First-principles data

[rMS-RPBEl] MgPd₅ in Cmmm, no. 65, +2.4% biaxial strain in the (001) plane: density of states within about 0.2 eV of the Fermi energy = 1.011 states/eV per atom, strain energy per atom = 7.067 meV per atom, mean biaxial stress (tension positive) = 2.749 GPa
[r²SCAN+rVV10] full-Heusler MnCo₂Al, +1.6% biaxial strain in the (001) plane, other dimensions held: density of states within about 0.2 eV of the Fermi energy = 0.633 states/eV per atom, ⟨v_F⟩ = 1.876 10⁵ m/s, spin polarization ratio near the Fermi energy = 18.49 %, largest local magnetic moment (spin contribution) = 2.966 μ_B, strain energy per atom = 7.732 meV per atom, mean biaxial stress (tension positive) = 6.523 GPa
[GFN1-xTB (tight binding)] Si2Ge3C in Imm2, -0.5% biaxial strain in the (001) plane: density of states within about 0.2 eV of the Fermi energy = 0.030 states/eV per atom, strain energy per atom = 0.454 meV per atom, mean biaxial stress (tension positive) = -0.688 GPa
[HSE06] IrPd in R-3m, no. 166: density of states within about 0.2 eV of the Fermi energy = 0.811 states/eV per atom, ⟨v_F⟩ = 6.561 10⁵ m/s
[rVV10] 1T-TiSe2 in P-3m1, +1.2% uniaxial strain along [11-20]: density of states within about 0.2 eV of the Fermi energy = 0.337 states/eV per atom, ⟨v_F⟩ = 3.218 10⁵ m/s, strain energy per atom = 0.973 meV per atom, uniaxial stress (+ tensile, − compressive) = 1.172 GPa
[PBEsol] Ir₅Ni in P4/mmm, no. 123, +1% biaxial strain in the (110) plane: density of states within about 0.2 eV of the Fermi energy = 1.093 states/eV per atom, strain energy per atom = 4.858 meV per atom, mean biaxial stress (tension positive) = 5.708 GPa
[HSE06] Ti₆PdIn in Pm-3, no. 200: density of states within about 0.2 eV of the Fermi energy = 0.572 states/eV per atom
[HSE06] BaCu₂B₂ in I4/mmm, no. 139: density of states within about 0.2 eV of the Fermi energy = 0.265 states/eV per atom
[r²SCAN+SOC] LuCuSn in P6₃mc, no. 186: density of states within about 0.2 eV of the Fermi energy = 0.129 states/eV per atom
[r²SCAN+D3(BJ)] Cu₂GeS₂Se in Imm2, no. 44: density of states within about 0.2 eV of the Fermi energy = 0.038 states/eV per atom
[r2SCAN] CaZn₂ in Fd-3m, no. 227: density of states within about 0.2 eV of the Fermi energy = 0.473 states/eV per atom, Drude plasma energy ħω_p averaged over directions = 6.121 eV, orientationally averaged ρλ figure of merit = 10.82 10⁻¹⁶ Ω m²
[PBEsol] Ra₂HgSeO₆ in Fm-3m, no. 225: density of states within about 0.2 eV of the Fermi energy = 0.664 states/eV per atom, modulus of rigidity (Hill average) = 22.93 GPa, Hill-averaged Young's modulus = 64.37 GPa, single-crystal elastic constant C11 = 119.7 GPa, single-crystal elastic constant C12 = 107.4 GPa, single-crystal elastic constant C44 = 50.74 GPa
[r2SCAN] FePd₂Cu in P4/mmm, no. 123, +1.5% uniaxial strain along [001], other dimensions held: density of states within about 0.2 eV of the Fermi energy = 0.573 states/eV per atom, ⟨v_F⟩ = 5.109 10⁵ m/s, spin polarization ratio near the Fermi energy = -55.22 %, largest local magnetic moment (spin contribution) = 3.372 μ_B
[PBEsol+U] Gd2In in P63/mmc: density of states within about 0.2 eV of the Fermi energy = 0.948 states/eV per atom, spin polarization ratio near the Fermi energy = 47.27 %, largest local magnetic moment (spin contribution) = 7.139 μ_B
[HISS] Ba3Sr in Cmmm: density of states within about 0.2 eV of the Fermi energy = 1.053 states/eV per atom
[LDA] ScCo₂Pb in Fm-3m, no. 225: density of states within about 0.2 eV of the Fermi energy = 0.516 states/eV per atom, ⟨v_F⟩ = 3.412 10⁵ m/s, spin polarization ratio near the Fermi energy = 41.14 %, largest local magnetic moment (spin contribution) = 0.585 μ_B